Calculated properties

Task: estimate the PBEsol on r2SCAN geometries result for [001](010) slip in PtSi [Pnma] (interplanar spacing at the slip plane 1.80 Å, lattice parameters b < a < c) (remark: not checked against measurements).
Answer: unstable stacking fault energy (relaxed only along the normal) 1631 mJ/m²

Task: estimate the LDA on r2SCAN geometries result for slip by 1/2[110] on the (001) plane in ZrN [Fm-3m] (remark: not checked against measurements).
Answer: unstable stacking fault energy (relaxed only along the normal) 2775 mJ/m²

Task: estimate the RPBE on r2SCAN geometries result for slip by 1/2[1-10] on the (111) plane in Pt3Ti [Pm-3m] (cut between adjacent atomic planes with a spacing of 2.26 Å) (remark: not checked against measurements).
Answer: unstable stacking fault energy (also relaxed sideways) 617 mJ/m²

Q: What does LDA on r2SCAN geometries give for slip by 1/3[1-100] on the (0001) plane in Hf [P63/mmc] (remark: not checked against measurements)?
A: The unstable stacking fault energy (relaxed only along the normal) is 416 mJ/m² and the fault energy after the whole slip (relaxed only along the normal) is 336 mJ/m².

Task: estimate the PBEsol on r2SCAN geometries result for slip by 1/3[-12-10] on (10-10) in ZnS [P63mc] (between atomic planes 2.20 Å apart) (remark: not checked against measurements).
Answer: unstable stacking fault energy (also relaxed sideways) 809 mJ/m²

Task: estimate the RPBE on r2SCAN geometries result for slip by 1/3[-12-10] on the (10-10) plane in Re [P63/mmc] (compressed by 3% perpendicular to the plane, with the work term for that constant stress included) (remark: not checked against measurements).
Answer: unstable stacking fault energy (relaxed only along the normal) 1356 mJ/m²

Q: What does DFT (r2SCAN) give for slip by 1/3[-12-10] on the (10-11) plane in Zr [P63/mmc] (remark: not checked against measurements)?
A: The unstable stacking fault energy (relaxed only along the normal) is 693 mJ/m², the fraction of the slip at the energy's maximum (relaxed only along the normal) is 0.5 and the greatest restoring stress (relaxed only along the normal) is 7.55 GPa.

Q: What does HSE06 on r2SCAN geometries give for slip by 1/2[1-10] on the (111) plane in Si [Fd-3m] (shuffle-type slip, both in-plane axes elongated by 2%) (remark: not checked against measurements; the cell has little or no gap)?
A: The unstable stacking fault energy (also relaxed sideways) is 1911 mJ/m².

Task: estimate the LDA on r2SCAN geometries result for slip by [001] on (110) in V [Im-3m] (remark: not checked against measurements).
Answer: unstable stacking fault energy (relaxed only along the normal) 1401 mJ/m²

Task: estimate the DFT (r2SCAN) result for slip by 1/6[11-2] on (111) in SiC [F-43m] (in the glide set, with 10×10²⁰ free electrons per cm³) (remark: not checked against measurements).
Answer: unstable stacking fault energy (relaxed only along the normal) 3079 mJ/m², fraction of the slip at the energy's maximum (relaxed only along the normal) 0.5, greatest restoring stress (relaxed only along the normal) 54.61 GPa and fault energy after the whole slip (relaxed only along the normal) 78.6 mJ/m²

Task: estimate the PBEsol on r2SCAN geometries result for [10-1](101) slip in TiO2 [P42/mnm] (cut between adjacent atomic planes with a spacing of 0.76 Å) (remark: not checked against measurements; the crystal is soft or unstable, so it depends on the cell's height).
Answer: unstable stacking fault energy (relaxed only along the normal) 2017 mJ/m²

Task: estimate the HSE06 on r2SCAN geometries result for slip by 1/2[1-10] on the (111) plane in AlAs [F-43m] (shuffle-type slip, both in-plane axes elongated by 2%) (remark: not checked against measurements).
Answer: unstable stacking fault energy (relaxed only along the normal) 1301 mJ/m²

Q: What does RPBE on r2SCAN geometries give for slip by 1/6[-1-12] on the (111) plane in TaC [Fm-3m] (remark: not checked against measurements)?
A: The unstable stacking fault energy (relaxed only along the normal) is 1545 mJ/m² and the fault energy after the whole slip (relaxed only along the normal) is 577 mJ/m².

Task: estimate the PBEsol on r2SCAN geometries result for [010](101) slip in TiSi2 [Fddd] (interplanar spacing at the slip plane 1.04 Å, lattice parameters b < a < c) (remark: not checked against measurements).
Answer: unstable stacking fault energy (relaxed only along the normal) 2888 mJ/m²

Q: What does LDA on r2SCAN geometries give for slip by 1/2[1-10] on (111) in ZnTe [F-43m] (in the shuffle set, under 3% compressive strain along the plane's normal, counting the work against that constant stress) (remark: not checked against measurements)?
A: The unstable stacking fault energy (relaxed only along the normal) is 766 mJ/m².

Task: estimate the LDA on r2SCAN geometries result for slip by 1/2[110] on (001) in CdTe [F-43m] (between atomic planes 1.64 Å apart) (remark: not checked against measurements).
Answer: unstable stacking fault energy (relaxed only along the normal) 1022 mJ/m²

Q: What does LDA on r2SCAN geometries give for slip by 1/2[1-10] on the (111) plane in AlSb [F-43m] (on the shuffle plane, hole density nh = 2×10²⁰ /cm³ (free carriers)) (remark: not checked against measurements)?
A: The unstable stacking fault energy (also relaxed sideways) is 753 mJ/m².

Task: estimate the PBEsol on r2SCAN geometries result for slip by 1/2[1-10] on the (110) plane in GaSb [F-43m] (remark: not checked against measurements).
Answer: unstable stacking fault energy (relaxed only along the normal) 1067 mJ/m²

Q: What does PBEsol on r2SCAN geometries give for slip by 1/6[11-2] on the (111) plane in Al3Sc [Pm-3m] (2.43 Å between the planes across the cut, 3% out-of-plane tensile strain, constant-stress enthalpy including the work term of the normal load) (remark: not checked against measurements)?
A: The unstable stacking fault energy (relaxed only along the normal) is 451 mJ/m² and the fault energy after the whole slip (relaxed only along the normal) is 400 mJ/m².

Q: What does DFT (r2SCAN) give for slip by 1/3[20-2-1] on the (01-12) plane in Al2O3 [R-3c] (cut between adjacent atomic planes with a spacing of 1.35 Å) (remark: not checked against measurements)?
A: The unstable stacking fault energy (relaxed only along the normal) is 4491 mJ/m², the fraction of the slip at the energy's maximum (relaxed only along the normal) is 0.71 and the greatest restoring stress (relaxed only along the normal) is 45.10 GPa.

Q: What does HSE06 on r2SCAN geometries give for slip by 1/2[1-10] on the (111) plane in GaP [F-43m] (on the shuffle plane, hole density nh = 2×10²⁰ /cm³ (free carriers)) (remark: not checked against measurements)?
A: The unstable stacking fault energy (also relaxed sideways) is 1459 mJ/m².

Task: estimate the PBEsol on r2SCAN geometries result for slip by 1/3[2-1-10] on the (01-11) plane in MoC [P-6m2] (remark: not checked against measurements).
Answer: unstable stacking fault energy (also relaxed sideways) 2424 mJ/m²

Task: estimate the PBEsol on r2SCAN geometries result for slip by 1/3[2-1-10] on the (0001) plane in BeO [P63mc] (slip between the widely spaced atomic planes (shuffle)) (remark: not checked against measurements).
Answer: unstable stacking fault energy (relaxed only along the normal) 2721 mJ/m²

Q: What does RPBE on r2SCAN geometries give for [001](010) slip in PdGe [Pnma] (interplanar spacing at the slip plane 1.78 Å, lattice parameters b < a < c) (remark: not checked against measurements)?
A: The unstable stacking fault energy (relaxed only along the normal) is 998 mJ/m².